Task: estimate the r²SCAN+rVV10 result for tetragonal HgCdTe2(100) [zincblende (110)] on top of orthorhombic InI(010).
Answer: work of separation 0.24 J/m², shortest distance across 2.96 Å and interface dipole 0.49 eV

Task: estimate the r²SCAN+rVV10 result for tetragonal CdZnTe2(001) [zincblende (100)] on top of skutterudite IrAs3(100).
Answer: work of separation 0.68 J/m², shortest distance across 2.63 Å and interface dipole -0.11 eV

Task: estimate the r²SCAN+rVV10 result for Ni(001) on HfGeO4(001) (scheelite structure) (remark: this method failed a lab check: a work of adhesion's change between two substrates).
Answer: work of separation 1.56 J/m², work of adhesion (at most twice the metal's surface energy) 1.56 J/m² and contact angle 118 degrees

Task: estimate the r²SCAN+rVV10 result for Cu(111)/Ti2N(101) (anti-rutile structure).
Answer: work of separation 2.84 J/m², work of adhesion (at most twice the metal's surface energy) 2.84 J/m², contact angle 58 degrees and spacing 2.06 Å

Task: estimate the r²SCAN+rVV10 result for Pm-3m YPd3(110) on P63/mmc MnBi(10-10).
Answer: work of separation 2.65 J/m², shortest distance across 2.79 Å and contact potential -0.46 eV

Task: estimate the r²SCAN+rVV10 result for Pnnm OsSb2(101) on F-43m BeS(100).
Answer: work of separation 0.95 J/m², shortest distance across 2.20 Å and interface dipole 0.16 eV

Task: estimate the r²SCAN+rVV10 result for tetragonal Pb2ZrTiO6(110) [perovskite (100)] on top of trigonal Te(10-10).
Answer: work of separation 0.45 J/m², shortest distance across 2.45 Å and interface dipole -0.03 eV

Q: What does r²SCAN+rVV10 give for W(110) on YF3(111) (β-YF3 structure) (remark: this method failed a lab check: a work of adhesion's change between two substrates)?
A: The work of separation is 0.90 J/m², the work of adhesion (at most twice the metal's surface energy) is 0.90 J/m² and the contact angle is 140 degrees.

Task: estimate the r²SCAN+rVV10 result for cubic CoSi2(111) on top of cubic RbHgF3(100) (remark: this method failed a lab check: work of separation).
Answer: work of separation 2.77 J/m²

Q: What does r²SCAN+rVV10 give for Pmmn Cu3Sn(001) on Pnnm CaBr2(100) (remark: this method failed a lab check: work of separation)?
A: The work of separation is 0.21 J/m².

Q: What does r²SCAN+rVV10 give for Ru(0001)/Ga2O3(100) (β-gallia structure) (remark: this method failed a lab check: a work of adhesion's change between two substrates)?
A: The work of separation is 1.00 J/m², the work of adhesion (at most twice the metal's surface energy) is 1.00 J/m² and the contact angle is 134 degrees.

Q: What does r²SCAN+rVV10 give for α2-Ti3Al(20-21) on top of orthorhombic RuAs2(010) (remark: this method failed a lab check: work of separation)?
A: The work of separation is 3.44 J/m².